| crystal | case | theory | remark | transition-state destabilization relative to the clean surface, both energies referenced to the gas (positive = less stable) [eV] |
|---|---|---|---|---|
| surface reaction MoF<sub>6</sub>_ads → MoF<sub>5</sub>_ads + F_ads on Mo(110) with 14.3 × 10¹⁴ cm⁻² of preadsorbed Al | slab cell with a surface area of 1.12 nm² | r²SCAN+rVV10//rev-vdW-DF2 | the same calculation in rev-vdW-DF2 missed its lab check on clean surfaces' barriers; the saddle is mainly another motion than the bond's breaking; the clean surface's value is doubtful; it binds differently on the clean surface | -1.31 |
| the reaction Ru(dmbd)(CO)3* + O* → Ru(CH3C(CH)C(CH2)CH3)(CO)3* + OH* on Ru(10-15) precovered with 5.9 O per nm² | 1.69 nm² cell, dmbd: 2,3-dimethylbutadiene | optB88-vdW//rev-vdW-DF2 | the same calculation in rev-vdW-DF2 missed its lab check on clean surfaces' barriers; the layer rearranges into a higher form than its reference, and a lower one may exist; the search may have missed a lower arrangement of the layer; the clean surface was searched harder than the layer; only an estimate, as no saddle converged; it binds differently on the clean surface; the clean surface's cell may differ in width | 2.56 |
| HCOOH* → COOH* + H* on Rh(111) at a MeCp precoverage of 1.9 nm⁻² | slab cell with a surface area of 1.57 nm² | rev-vdW-DF2 | this method missed its lab check on clean surfaces' barriers; the clean surface's cell may differ in width; the clean surface's value is doubtful | 0.03 |
| reaction Ir(hfac)(CO)<sub>2</sub>* → Ir(CF<sub>3</sub>C(O)CC(CF<sub>3</sub>)O)(CO)<sub>2</sub>* + H* on Ir(111) precovered with 15.5 Zn per nm² | 1.61 nm² cell, hfac: hexafluoroacetylacetonate | rev-vdW-DF2 | this method missed its lab check on clean surfaces' barriers; it binds differently on the clean surface | 2.95 |
| the reaction Si3H8* → SiH3SiH2SiH2* + H* on Ni/Si-terminated NiSi(111) precovered with 1.9 acac per nm² | 1.54 nm² cell, acac: acetylacetonate | optB88-vdW//rev-vdW-DF2 | the same calculation in rev-vdW-DF2 missed its lab check on clean surfaces' barriers; the clean surface's cell may differ in width; it binds differently on the clean surface | 0.24 |
| the reaction SiH3Cl* → SiH2Cl* + H* on Ru/Si-terminated CsCl-type RuSi(110) precovered with 13.4 O per nm² | 0.97 nm² cell | rev-vdW-DF2 | this method missed its lab check on clean surfaces' barriers; the layer has a lower arrangement that the search missed; the surface itself rearranges; counts from the reactant's rearranged layer; may include a further rebuilding of the surface; it binds differently on the clean surface | 2.59 |